Simulation summary

optB86b-vdW on r²SCAN geometries run on IrSi (space group Pnma), Cr migration by the vacancy mechanism, on Ir's site, paired with a vacancy of Ir, axes b < a < c, rich limits set by the pure elements or spontaneous vacancies, ignoring other compounds (remark: the same calculation in r2SCAN missed its lab check; diffusion in real samples may be far faster) finished: Ir-rich activation energy for diffusion via equilibrium vacancies = 4.38 eV, Si-rich activation energy for diffusion via equilibrium vacancies = 3.08 eV
DFT-r2SCAN run on Ta2N (space group P-31m), Be migration by the vacancy mechanism, on Ta's site, paired with a vacancy of Ta, rich limits set by the pure elements or spontaneous vacancies, ignoring other compounds (remark: this method missed its lab check; diffusion in real samples may be far faster) finished: Ta-rich activation energy for diffusion via equilibrium vacancies = 5.37 eV, N-rich activation energy for diffusion via equilibrium vacancies = 3.83 eV
PBEsol on r²SCAN geometries run on AlSc (space group Pm-3m, No. 221), vacancy-mediated Be diffusion, substitutional on the Sc site, paired with a Sc vacancy, chemical potentials limited by the elemental phases or spontaneous vacancy formation, competing compounds neglected (remark: the same calculation in r2SCAN missed its lab check; the whole cell distorts, so it may depend on the cell's size; may not be converged with the cell's size; an upper bound; diffusion in real samples may be far faster) finished: Sc-rich activation energy for diffusion via equilibrium vacancies = 2.72 eV, Al-rich activation energy for diffusion via equilibrium vacancies = 1.78 eV
RPBE on r²SCAN geometries run on wolfram (space group Pm-3n, No. 223), vacancy-mediated Hf diffusion, substitutional on the W site, paired with V_W (remark: the same calculation in r2SCAN missed its lab check on differences between solutes) finished: activation energy of diffusion with equilibrium vacancies = 6.43 eV, Q at fixed vacancy concentration = 2.96 eV
DFT-r2SCAN run on RuSi (space group Pm-3m), Os migration by the vacancy mechanism, starting from Os on Si's site and a vacancy of Si, whose lowest pair has Os moved to Ru's site, rich limits set by the pure elements or spontaneous vacancies, ignoring other compounds (remark: this method missed its lab check; may not be converged with the cell's size; diffusion in real samples may be far faster) finished: Ru-rich activation energy for diffusion via equilibrium vacancies = 1.58 eV, Si-rich activation energy for diffusion via equilibrium vacancies = 1.85 eV
RPBE on r²SCAN geometries run on nickel monoaluminide (space group Pm-3m, No. 221), vacancy-mediated Sc diffusion, substitutional on the Ni site, paired with a Ni vacancy, chemical potentials limited by the elemental phases or spontaneous vacancy formation, competing compounds neglected (remark: the same calculation in r2SCAN missed its lab check; an upper bound; diffusion in real samples may be far faster) finished: Ni-rich activation energy for diffusion via equilibrium vacancies = 3.31 eV, Al-rich activation energy for diffusion via equilibrium vacancies = 2.27 eV
RPBE on r²SCAN geometries run on rhodium aluminide (space group Pm-3m, No. 221), vacancy-mediated Sn diffusion, substitutional on the Al site, paired with an Al vacancy, chemical potentials limited by the elemental phases or spontaneous vacancy formation, competing compounds neglected (remark: the same calculation in r2SCAN missed its lab check; diffusion in real samples may be far faster) finished: Rh-rich activation energy for diffusion via equilibrium vacancies = 1.61 eV, Al-rich activation energy for diffusion via equilibrium vacancies = 3.20 eV
RPBE on r²SCAN geometries run on Mo3Al (space group Pm-3n), Ga migration by the vacancy mechanism, starting from Ga on Mo's site and a vacancy of Mo, whose lowest pair has Ga moved to Al's site, rich limits set by the pure elements or spontaneous vacancies, ignoring other compounds (remark: the same calculation in r2SCAN missed its lab check; an upper bound; diffusion in real samples may be far faster) finished: Mo-rich activation energy for diffusion via equilibrium vacancies = 5.15 eV, Al-rich activation energy for diffusion via equilibrium vacancies = 4.85 eV
RPBE on r²SCAN geometries run on RuTi (space group Pm-3m), Ge migration by the vacancy mechanism, on Ru's site, paired with a vacancy of Ru, rich limits set by the pure elements or spontaneous vacancies, ignoring other compounds (remark: the same calculation in r2SCAN missed its lab check; an upper bound; diffusion in real samples may be far faster) finished: Ru-rich activation energy for diffusion via equilibrium vacancies = 6.26 eV, Ti-rich activation energy for diffusion via equilibrium vacancies = 4.77 eV
DFT-r2SCAN run on titanium carbosilicide (space group P6_3/mmc, No. 194), vacancy-mediated Zn diffusion, substitutional on the Si site, paired with V_Si (remark: this method missed its lab check; diffusion in real samples may be far faster) finished: equilibrium-vacancy diffusion activation energy with μ_Si set to bulk Si = 2.89 eV
RPBE on r²SCAN geometries run on Al3Ru2 (space group I4/mmm, No. 139), vacancy-mediated Ga diffusion, substitutional on the Ru site, paired with a Ru vacancy, chemical potentials limited by the elemental phases or spontaneous vacancy formation, competing compounds neglected (remark: the same calculation in r2SCAN missed its lab check; an upper bound; diffusion in real samples may be far faster) finished: Ru-rich activation energy for diffusion via equilibrium vacancies = 5.00 eV, Al-rich activation energy for diffusion via equilibrium vacancies = 3.32 eV
DFT-r2SCAN run on zirconium(III) nitride (space group Fm-3m, No. 225), vacancy-mediated Fe diffusion, substitutional on the Zr site, paired with a Zr vacancy, chemical potentials limited by the elemental phases or spontaneous vacancy formation, competing compounds neglected (remark: this method missed its lab check; diffusion in real samples may be far faster) finished: Zr-rich activation energy for diffusion via equilibrium vacancies = 5.20 eV, N-rich activation energy for diffusion via equilibrium vacancies = 2.98 eV
PBEsol on r²SCAN geometries run on V2AlC (space group P63/mmc), Bi migration by the vacancy mechanism, on Al's site, paired with a vacancy of Al (remark: the same calculation in r2SCAN missed its lab check; may not be converged with the cell's size; diffusion in real samples may be far faster) finished: equilibrium-vacancy diffusion activation energy with μ_Al set to bulk Al = 3.20 eV
optB86b-vdW on r²SCAN geometries run on CoSi2 (space group Fm-3m), In migration by the vacancy mechanism, on Si's site, paired with a vacancy of Si, rich limits set by the pure elements or spontaneous vacancies, ignoring other compounds (remark: the same calculation in r2SCAN missed its lab check; may not be converged with the cell's size; diffusion in real samples may be far faster) finished: Co-rich activation energy for diffusion via equilibrium vacancies = 2.53 eV, Si-rich activation energy for diffusion via equilibrium vacancies = 3.20 eV
optB86b-vdW on r²SCAN geometries run on trimolybdenum silicide (space group Pm-3n, No. 223), vacancy-mediated Pd diffusion, substitutional on the Mo site, paired with a Mo vacancy, chemical potentials limited by the elemental phases or spontaneous vacancy formation, competing compounds neglected (remark: the same calculation in r2SCAN missed its lab check; an upper bound; diffusion in real samples may be far faster) finished: Mo-rich activation energy for diffusion via equilibrium vacancies = 3.96 eV, Si-rich activation energy for diffusion via equilibrium vacancies = 3.55 eV
PBEsol on r²SCAN geometries run on AlTi2C (space group P6_3/mmc, No. 194), vacancy-mediated Bi diffusion, substitutional on the Al site, paired with V_Al (remark: the same calculation in r2SCAN missed its lab check; diffusion in real samples may be far faster) finished: equilibrium-vacancy diffusion activation energy with μ_Al set to bulk Al = 3.65 eV
PBEsol on r²SCAN geometries run on OsAl (space group Pm-3m), Pd migration by the vacancy mechanism, on Al's site, paired with a vacancy of Al, rich limits set by the pure elements or spontaneous vacancies, ignoring other compounds (remark: the same calculation in r2SCAN missed its lab check; a lower, disordered structure isn't counted; an upper bound; diffusion in real samples may be far faster) finished: Os-rich activation energy for diffusion via equilibrium vacancies = 5.97 eV, Al-rich activation energy for diffusion via equilibrium vacancies = 6.68 eV
DFT-r2SCAN run on vanadium(III) nitride (space group P-6m2, No. 187), vacancy-mediated Ir diffusion, substitutional on the N site, paired with a N vacancy, chemical potentials limited by the elemental phases or spontaneous vacancy formation, competing compounds neglected (remark: this method missed its lab check; may not be converged with the cell's size; an upper bound; diffusion in real samples may be far faster) finished: V-rich activation energy for diffusion via equilibrium vacancies = 3.47 eV, N-rich activation energy for diffusion via equilibrium vacancies = 6.18 eV
optB86b-vdW on r²SCAN geometries run on elemental tantalum (space group Im-3m, No. 229), vacancy-mediated Ir diffusion, substitutional on the Ta site, paired with V_Ta (remark: the same calculation in r2SCAN missed its lab check on differences between solutes) finished: activation energy of diffusion with equilibrium vacancies = 4.86 eV, Q at fixed vacancy concentration = 1.67 eV
DFT-r2SCAN run on PtAl2 (space group Fm-3m), Ta migration by the vacancy mechanism, on Al's site, paired with a vacancy of Al, rich limits set by the pure elements or spontaneous vacancies, ignoring other compounds (remark: this method missed its lab check; diffusion in real samples may be far faster) finished: Pt-rich activation energy for diffusion via equilibrium vacancies = 2.34 eV, Al-rich activation energy for diffusion via equilibrium vacancies = 3.79 eV
RPBE on r²SCAN geometries run on titanium diboride (space group P6/mmm, No. 191), vacancy-mediated Mg diffusion, substitutional on the Ti site, paired with a Ti vacancy, chemical potentials limited by the elemental phases or spontaneous vacancy formation, competing compounds neglected (remark: the same calculation in r2SCAN missed its lab check; may not be converged with the cell's size; diffusion in real samples may be far faster) finished: Ti-rich activation energy for diffusion via equilibrium vacancies = 10.52 eV, B-rich activation energy for diffusion via equilibrium vacancies = 7.42 eV
RPBE on r²SCAN geometries run on titanium(III) nitride (space group Fm-3m, No. 225), vacancy-mediated Sb diffusion, substitutional on the Ti site, paired with a Ti vacancy, chemical potentials limited by the elemental phases or spontaneous vacancy formation, competing compounds neglected (remark: the same calculation in r2SCAN missed its lab check; diffusion in real samples may be far faster) finished: Ti-rich activation energy for diffusion via equilibrium vacancies = 4.81 eV, N-rich activation energy for diffusion via equilibrium vacancies = 3.04 eV
DFT-r2SCAN run on molybdenum monocarbide (space group P-6m2, No. 187), vacancy-mediated Ca diffusion, substitutional on the Mo site, paired with a Mo vacancy, chemical potentials limited by the elemental phases or spontaneous vacancy formation, competing compounds neglected (remark: this method missed its lab check; diffusion in real samples may be far faster) finished: Mo-rich activation energy for diffusion via equilibrium vacancies = 8.24 eV, C-rich activation energy for diffusion via equilibrium vacancies = 7.81 eV
optB86b-vdW on r²SCAN geometries run on NbAl3 (space group I4/mmm), Cd migration by the vacancy mechanism, on Al's site, paired with a vacancy of Al, rich limits set by the pure elements or spontaneous vacancies, ignoring other compounds (remark: the same calculation in r2SCAN missed its lab check; diffusion in real samples may be far faster) finished: Nb-rich activation energy for diffusion via equilibrium vacancies = 2.58 eV, Al-rich activation energy for diffusion via equilibrium vacancies = 3.14 eV